Simulation summary

crystal  symmetry  method  remark  ω_LO(q → 0) [1/cm]
perovskite potassium copper fluoride  I4/mcm, No. 140  HSE06+D3  the highest of several in any direction  565